{"compound": "tetragonal Ni4PtSc5 (110)", "space_group": "P4/mmm", "system": "8.9 Å thick film", "method": "HSE06", "work function Φ [eV]": 3.50}